First-principles data

PbZnSe2 (lead zinc selenide) in P-6m2, at 1.5 GPa | rev-vdW-DF2 | change in volume: -6.078 %
Pb2HfTiO6 (lead hafnium titanium oxide) in P4mm, at 20 GPa | GGA-PBE | change in volume: -11.55 %
B82 Ni2In, at 2 GPa | GGA-PBE | change in volume: -1.392 %
Ba2CuS3 (barium copper sulfide) in P-6, at 6 GPa | GGA-PBE | change in volume: -14.42 %
GeAs2S2Te2 in Cm, at 2 GPa | GGA-PBEsol | change in volume: -6.369 %
In8PAs7 in I-42m, at 1 GPa | GGA-PBEsol | change in volume: -1.658 %
tetragonal HfO2, at 2.5 GPa | GGA-PBE | change in volume: -1.380 %
InGaAl2N4 in P-42m, at 5 GPa | GGA-PBE | change in volume: -2.755 %
KSn2Cl5 (potassium tin chloride) in I4/mcm, at 1 GPa | GGA-PBE | change in volume: -7.021 %
Au2GaAlS4 (gold gallium aluminum sulfide) in I-4, at 1.5 GPa | GGA-PBE | change in volume: -1.983 %
GeBi3SbTe7 in P3m1, at 2 GPa | rev-vdW-DF2 | change in volume: -4.826 %
B2NP in P-6m2, at 4.5 GPa | r2SCAN+rVV10 | change in volume: -10.29 %
Cs2SnClI5 in I4mm, at 4 GPa | GGA-PBE | change in volume: -22.04 %
PbGe7 (lead germanide) in P3m1, at 1 GPa | GGA-PBEsol | change in volume: -1.604 %
hexagonal WO3 in P6/mmm, at 5 GPa | GGA-PBEsol | change in volume: -2.554 %
NiAs-type CrSb in P6_3/mmc, at 10 GPa | DFT-LDA | change in volume: -7.424 %
Cu-In compound Cu3In in P-3m1, at 2 GPa | DFT-LDA | change in volume: -1.572 %
NaAuC2N2 in R-3, at 2.5 GPa | r2SCAN meta-GGA | change in volume: -8.595 %
MgLu2O4 (magnesium lutetium oxide) in I4/mmm, at 1.5 GPa | DFT-LDA | change in volume: -0.795 %
SnGeSi6 in R3m, at 1 GPa | GGA-PBE | change in volume: -1.282 %
PbGePAs in R3m, at 2 GPa | PBE+D3(BJ) | change in volume: -6.102 %
ScInO3 (scandium indium oxide) in R32, at 2 GPa | GGA-PBEsol | change in volume: -1.097 %
Ag-Cu-Al compound AgCu2Al in R-3m, at 4 GPa | GGA-PBE | change in volume: -2.933 %
NbSn2S6 in P-3m1, at 6 GPa | rVV10 | change in volume: -10.62 %